{"formula": "pristine (110) surface of rutile SnO2", "case": "ordered monolayer of the phosphonic acid C10H6F17O3P (R-PO(OH)2 → RPO3H* + H*, R = 1H,1H,2H,2H-perfluorodecyl, H* on a surface anion), grafting density 1.86 molecules/nm², 2 per simulation cell", "xc": "optB88-vdW on rev-vdW-DF2 geometries", "remark": "this kind of calculation missed its lab check; sensitive to the slab's thickness; such changes were mostly too negative; protons moved, so the layer isn't quite the equation's product", "work function shift ΔΦ on coating (vacuum-level step, excluding band bending) [eV]": -0.03}
{"formula": "uncoated MgO(100) substrate", "case": "ordered monolayer of the thiol C8H18S (R-SH → RS* + H*, R = octyl, H* on a surface anion), grafting density 3.25 molecules/nm², 2 per simulation cell", "xc": "BEEF-vdW on rev-vdW-DF2 geometries", "remark": "this kind of calculation missed its lab check; such changes were mostly too negative; protons moved, so the layer isn't quite the equation's product", "work function shift ΔΦ on coating (vacuum-level step, excluding band bending) [eV]": 0.91}